According to r²SCAN, ordered Hf0.25Zr0.75Fe in P4/mmm has a states at the Fermi level per eV per atom of its element (Hf 5d) of 0.26, a states at the Fermi level per eV per atom of its element (Zr 4d) of 0.29 and a states at the Fermi level per eV per atom of its element (Fe 3d) of 0.38. At the r²SCAN level, HfWSi in Pnma shows a states at the Fermi level per eV per atom of its element (Hf 5d) of 0.43, a states at the Fermi level per eV per atom of its element (W 5d) of 0.50 and a states at the Fermi level per eV per atom of its element (Si 3p) of 0.080. At the r²SCAN level, Ca3PtZn2 in Pnma shows a states at the Fermi level per eV per atom of its element (Ca 3d) of 0.53, a states at the Fermi level per eV per atom of its element (Pt 5d) of 0.17 and a states at the Fermi level per eV per atom of its element (Zn 3d) of 0.007. According to r²SCAN, La2MgCu3 in P-3m1 has a states at the Fermi level per eV per atom of its element (La 5d) of 1.15, a states at the Fermi level per eV per atom of its element (La 4f) of 0.12 and a states at the Fermi level per eV per atom of its element (Cu 3d) of 0.10. At the r²SCAN level, MnZnN in Cm shows a states at the Fermi level per eV per atom of its element (Zn 3d) of 0.012, a states at the Fermi level per eV per atom of its element (Mn 3d) of 0.51 and a states at the Fermi level per eV per atom of its element (N 2p) of 0.19. According to r²SCAN, Ga4AgLa5 in P4/mmm has a states at the Fermi level per eV per atom of its element (La 5d) of 0.67, a states at the Fermi level per eV per atom of its element (La 4f) of 0.082, a states at the Fermi level per eV per atom of its element (Ag 4d) of 0.060, a states at the Fermi level per eV per atom of its element (Ga 4s) of 0.034 and a states at the Fermi level per eV per atom of its element (Ga 4p) of 0.34. According to r²SCAN, La3ScAu2 in Ibam has a states at the Fermi level per eV per atom of its element (La 5d) of 1.06, a states at the Fermi level per eV per atom of its element (La 4f) of 0.12, a states at the Fermi level per eV per atom of its element (Sc 3d) of 1.03 and a states at the Fermi level per eV per atom of its element (Au 5d) of 0.069. According to r²SCAN, TaNb6Sn in Pm-3 has a states at the Fermi level per eV per atom of its element (Ta 5d) of 0.65, a states at the Fermi level per eV per atom of its element (Nb 4d) of 0.88, a states at the Fermi level per eV per atom of its element (Sn 5s) of 0.016 and a states at the Fermi level per eV per atom of its element (Sn 5p) of 0.067. At the r²SCAN level, CrY2SrN4 in Cmcm shows a states at the Fermi level per eV per atom of its element (Sr 4d) of 0.061, a states at the Fermi level per eV per atom of its element (Y 4d) of 0.075, a states at the Fermi level per eV per atom of its element (Cr 3d) of 0.73 and a states at the Fermi level per eV per atom of its element (N 2p) of 0.13. At the r²SCAN level, Ir2Zr3Y in Pmc21 shows a states at the Fermi level per eV per atom of its element (Y 4d) of 0.73, a states at the Fermi level per eV per atom of its element (Zr 4d) of 0.93 and a states at the Fermi level per eV per atom of its element (Ir 5d) of 0.24. According to r²SCAN, PtNi2Se4 in P-1 has a states at the Fermi level per eV per atom of its element (Ni 3d) of 0.75, a states at the Fermi level per eV per atom of its element (Pt 5d) of 0.38 and a states at the Fermi level per eV per atom of its element (Se 4p) of 0.39. At the r²SCAN level, Ir4RuFe in Cmc21 shows a states at the Fermi level per eV per atom of its element (Fe 3d) of 0.55, a states at the Fermi level per eV per atom of its element (Ru 4d) of 0.91 and a states at the Fermi level per eV per atom of its element (Ir 5d) of 0.83.